DFT results

Task: estimate the DFT (r2SCAN) result for Tl₃SbS₃ (R3m, #160) (remark: signs depend on the cell's orientation).
Answer: second-harmonic generation coefficient d33 29.8 pm/V, second-harmonic generation coefficient d22 -9.58 pm/V and second-harmonic generation coefficient d31 -8.88 pm/V

Task: estimate the DFT (r2SCAN) result for boron nitride (P-6m2, #187) (remark: signs depend on the cell's orientation).
Answer: second-harmonic generation coefficient d22 -14.5 pm/V

Task: estimate the DFT (r2SCAN) result for LaAs₃O₉ (C222₁, #20) (remark: signs depend on the cell's orientation).
Answer: second-harmonic generation coefficient d14 -0.65 pm/V

Task: estimate the DFT (r2SCAN) result for Sr₂MgSb₂ (Cmc2₁, #36) (remark: signs depend on the cell's orientation).
Answer: second-harmonic generation coefficient d33 -16.4 pm/V, second-harmonic generation coefficient d32 -12.4 pm/V and second-harmonic generation coefficient d31 9.34 pm/V